Simulation summary

| Crystal | Space group | Theory | Formation energy [eV/atom] |
|---|---|---|---|
| CaTa₂NbO₆ | Immm | r²SCAN | -2.94 |
| RbKCuBr₄ | P2₁ | r2SCAN+rVV10 | -1.28 |
| Na7O2I3 | I4/mmm | r²SCAN | -1.45 |
| Na₂MnTcO₄ | P2/m | r2SCAN+U | -1.90 |
| MnVO₄ | C2/m | r2SCAN+U+rVV10 | -2.15 |
| RbMnTi₂O₆ | C2/m | r2SCAN+U+rVV10 | -2.81 |
| Ni₂Mn₅O₁₂ | P1̄ | PBE | -1.47 |
| Li6Cu2ZnO6 | C2/m | r²SCAN | -1.63 |
| Sr₂NbMoO₆ | P2₁/c | r²SCAN | -2.90 |
| Sc₃NiAl₃Ge₂ | P6̄2m | r²SCAN | -0.79 |
| K₂IrF₆ | P3̄m1 | PBE | -2.19 |
| Na₄Co₃Mn₂O₁₀ | P1̄ | r2SCAN+U | -1.69 |
| Cs₃W₅S₁₀F₃ | P1̄ | r2SCAN+rVV10 | -1.45 |
| ordered LiGa₀.₄Al₀.₆O₂ | C2/m | r²SCAN | -2.64 |
| V₃Cr₂B₁₂ | P6/mmm | r²SCAN | -0.53 |
| ZnAlAsTe | Pmn2₁ | r2SCANh | -0.60 |
| ScB3C | Cmmm | r²SCAN | -0.15 |
| CaAgBi | P6₃mc | r2SCAN+rVV10 | -0.65 |
| AgScSe₂ | R3m | r2SCAN+D4 | -1.27 |
| NaSbS₂ | C2/m | r²SCAN | -0.78 |
| Rb3In2CrO6 | R-3m | r²SCAN | -1.80 |
| TbNbO₄ | Cmcm | r²SCAN | -3.29 |
| KCaPd₂H₆ | Fm3̄m | PBEsol | -0.44 |
| GdLu₂ScAl₄ | P4/mmm | r²SCAN | -0.42 |
| Cs6Pd2Pt | P-62m | PBE | 0.03 |
| RbAuO | I4/mmm | rev-vdW-DF2 | -0.91 |
| MnNiSi | F4̄3m | r²SCAN | -0.33 |
| AuVCl₆ | P1̄ | r2SCAN+rVV10 | -1.02 |
| NaLuSi2O4(OH)4 | P1 | r2SCAN+rVV10 | -2.37 |
| CsGaCl₄ | I4̄ | r2SCAN+rVV10 | -1.85 |
| Rb3SnF5 | I4cm | PBE | -2.52 |
| Tl₃MoBr₅ | C2/m | r2SCAN+U | -0.87 |